First-principles data

| Crystal | Space group | Method | Remark | ΔH$_f$ [eV per atom] |
|---|---|---|---|---|
| tetragonal HfZrMoGa | P4mm | r²SCAN | - | -0.37 |
| Au2CuZn4 | R-3m | MS-B86bl | doubtful: it includes the strain energy of another functional's geometry | -0.18 |
| trigonal RhPt$_2$ | P-3m1 | r2SCAN-L | - | 0.00 |
| tetragonal Rb$_2$Na$_2$SeTe | P4mm | r²SCAN | - | -1.25 |
| tetragonal Ti$_3$RuRh$_2$ | P4/mmm | MS2 | doubtful: it includes the strain energy of another functional's geometry | -0.76 |
| orthorhombic W$_3$Cr | Cmmm | GGA-PBEsol | - | 0.08 |
| Mo2MnVPt4 | Cmmm | SevenNet-l3i5 (machine-learned potential) | - | -0.39 |
| Mg3GeC2N6 | C2/m | LDA | doubtful: it includes the strain energy of another functional's geometry | -0.63 |
| orthorhombic AgInSeTe | I2$_1$2$_1$2$_1$ | MS-PBEl | - | -0.32 |
| Hg2SbI2 | P-1 | r2SCAN+D3(BJ) | - | -0.40 |
| tetragonal Ti$_5$Ru | P4/mmm | GGA-PBEsol | - | -0.22 |
| monoclinic Ag$_2$Al$_2$S$_3$O | Pc | GGA-PBEsol | - | -1.03 |
| CuInC4N4 | P-43m | GGA-PBEsol | - | 0.46 |
| Lu2TaNbSe8 | C2 | BEEF-vdW | - | -1.01 |
| orthorhombic V$_5$Si | Cmmm | optB86b-vdW | doubtful: it includes the strain energy of another functional's geometry | -0.25 |
| monoclinic WV$_2$C$_3$ | Cm | optB88-vdW | doubtful: it includes the strain energy of another functional's geometry | -0.23 |
| LiTlRuH6 | P312 | RPA@r2SCAN | - | 0.10 |
| trigonal BAl$_3$P$_3$Sb | P3m1 | MACE-MPA-0 (machine-learned potential) | - | -0.14 |
| rhombohedral In$_7$P$_2$As$_2$Sb$_3$ | R3m | rSCAN | doubtful: it includes the strain energy of another functional's geometry | -0.27 |
| trigonal GaPSiTe | P3m1 | r2SCAN+D3(BJ) | - | -0.14 |
| Mg3Hg2Se5 | I-4m2 | vdW-DF-cx | - | -0.79 |
| tetragonal Mg$_6$SiAl | P4/mmm | PET-MAD-S 1.6 (machine-learned potential) | - | 0.01 |
| trigonal Ba$_2$SrAs$_2$ | P-3m1 | PET-MAD-S 1.6 (machine-learned potential) | - | -1.32 |
| orthorhombic BaSrPdAg | Amm2 | r²SCAN | - | -0.43 |